First-principles data

At the DFT-r2SCAN level, CdCu2 Laves phase (space group P63/mmc) (remark: without LO-TO splitting) shows a highest phonon wavenumber at q = 0 (without LO–TO splitting) of 285 1/cm.
According to r²SCAN+U and HSE06, CuNi2P2O8 (space group P-1) has a static ε_r of 6.6.
At the HSE06 with spin–orbit coupling level, electron carriers in ZrAlCuS4 (space group Imma) shows a 600 K Seebeck coefficient when doped to 1e+18 carriers per cubic centimeter of -455 μV/K, a 600 K Seebeck coefficient when doped to 1e+19 carriers per cubic centimeter of -264 μV/K and a 600 K Seebeck coefficient when doped to 1e+20 carriers per cubic centimeter of -115 μV/K.
According to r²SCAN+rVV10, MgCd4Te5 (space group R3m) (at 300 K) has a κ_L ∥ a (within one 100 nm grain) of 2.3 W m⁻¹ K⁻¹, a b-axis lattice thermal conductivity of a single 100 nm grain of 2.3 W m⁻¹ K⁻¹ and a single-grain lattice thermal conductivity κ_l (c axis, 100 nm grain) of 1.4 W m⁻¹ K⁻¹.
At the r²SCAN+rVV10 and r²SCAN level, Cd3Hg2SeS4 (space group I-4m2) shows a longitudinal piezoelectric e constant maximised over direction of 0.41 C/m², a maximum longitudinal piezoelectric coefficient d_33* of 10.4 pC/N, a maximum shear piezoelectric response d_shear of 18.5 pC/N, an abs(d_h) of 0.0 pC/N, a piezoelectric voltage constant g_33 maximized over crystal orientation of 81.0 mV m/N and a max. thickness-mode k² of 1.6 %.
At the DFT-r2SCAN level, K4Mo2O6S2·3H2O (space group C2/c) shows an avg. on-site spring constant k of K of 36 N/m, an avg. on-site spring constant k of Mo of 881 N/m, an avg. on-site spring constant k of O of 345 N/m, an avg. on-site spring constant k of H of 265 N/m and an avg. on-site spring constant k of S of 133 N/m.
At the r²SCAN+rVV10 and r²SCAN level, Ga2InAg3Se6 (space group I-4) shows a longitudinal piezoelectric e constant maximised over direction of 0.30 C/m², an abs(d_h) of 0.0 pC/N, a max. thickness-mode k² of 1.1 % and a maximum effective transverse piezoelectric coefficient e_31,f of 0.42 C/m².
According to DFT-r2SCAN, CaRh6As4 (space group P-6m2) (remark: without LO-TO splitting) has a highest phonon wavenumber at q = 0 (without LO–TO splitting) of 266 1/cm.